Simulation summary

amorphous Al₂O₃ with a surface OH concentration of 7.2 × 10¹⁴ cm⁻², etch step *Al + *OH + HBr(g) → *Al-Br + H2O(g) (HBr turning OH into H2O), 1.11 nm² cell
functional: HSE06-D3(BJ)//r2SCAN+rVV10
remark: not checked against measurements; a higher saddle may lie on the way; a lower path may exist; one patch of a glass that a learned potential made; other bonds change too; the saddle covers only a later part of the step; the saddle covers only part of the step; the surface is metastable, as it has a lower form
reverse barrier (from the adsorbed products): 0.14 eV